DFT results

Compound  Symmetry  System  experiment  Theory  Remark  Result
Ag$_{3}$TaSe$_{2}$Te$_{2}$  Cmm2  neutral Ta vacancy (V$_\text{Ta}$), 32 atoms/cell  -  DFT (r2SCAN)  doubtful: the moment doesn't fit the electron count, so bands are partly filled on this k-mesh  cell spin magnetic moment 1.49 μ_B; max. atomic spin moment m$_{s}$ 0.297 μ_B
Ba$_{2}$MgF$_{6}$(100) surface  I4/mmm  t$_{film}$ = 4.0 Å  -  r2SCAN+SOC  doubtful: it includes the strain energy of another functional's geometry  surface energy 0.5 J/m²
Rh$_{4}$CuZnGa$_{2}$  P4/mmm  Ag substitutional on Cu (Ag$_\text{Cu}$), 1 of 4 replaced  -  hybrid DFT (HSE06)  -  DOS within ~0.4 eV of E$_{F}$ 0.362 states/eV per atom
B$_{3}$Si  C2/m  -  -  DFT (r2SCAN)  -  cell parameter a 10.41 Å; b-axis lattice constant 12.55 Å; cell length c 6.206 Å
FeCoSi  P$\bar{6}$2m  neutral Fe vacancy (V$_\text{Fe}$), 27 atoms/cell  -  r2SCAN+rVV10  -  DOS within ~0.4 eV of E$_{F}$ 0.573 states/eV per atom; spin polarisation in the vicinity of the Fermi level -56.96 %; cell spin magnetic moment 25.93 μ_B; max. atomic spin moment m$_{s}$ 2.838 μ_B
BaSrO2  P4/mmm  -  -  DFT (LDA)  -  bulk modulus 93 GPa
Hf$_{5}$Si$_{4}$  P4$_{1}$2$_{1}$2  As substitutional on Si (As$_\text{Si}$) (site 1 of 2), 1 of 16 replaced  -  DFT (r2SCAN)  -  substitutional energy -0.4 eV
Na2SiTeO6  R3  -  -  hybrid DFT (HSE06)  -  computed largest energy gap near the Fermi level 5.401 eV; computed E$_{LUMO}$ − E$_{HOMO}$ 5.401 eV
chalcopyrite-type ZnSnP$_{2}$  -  N substitutional on P (N$_\text{P}$), 1 of 16 replaced  ZnSnP2 (chalcopyrite, I-42d): band gap = 1.45 eV (300 K, direct, undoped)  evGW0@r2SCAN  -  computed largest energy gap near the Fermi level 0.971 eV; computed E$_{LUMO}$ − E$_{HOMO}$ 0.971 eV
Pd$_{2}$Al  Pnma  Li substitutional on Al (Li$_\text{Al}$), 1 of 8 replaced  -  SevenNet-0 (machine-learned potential)  -  substitutional energy 1.1 eV
TaFe4Zn  F-43m  Mo substituting for Ta, 1 in 4  -  GAM  doubtful  substitutional energy 0.6 eV
Zr$_{2}$Cu$_{3}$Ga  Fmmm  -  -  DFT (r2SCAN)  -  heat of formation -0.3 eV atom⁻¹
corundum-type In$_{2}$S$_{3}$(11$\bar{2}$0) surface  -  t$_{film}$ = 9.9 Å  -  optPBE-vdW  -  surface energy 0.6 J/m²
In2GaAl3As6  P31m  -  -  DFT (r2SCAN)  -  cell parameter a 7.107 Å; cell length c 6.744 Å
Zr$_{2}$WSi$_{2}$  P4/mbm  -  -  DFT-PBEsol  -  bulk modulus 184 GPa
TiVO$_{4}$  P2$_{1}$/m  -  -  hybrid DFT (HSE06)  -  computed bandgap energy 2.7 eV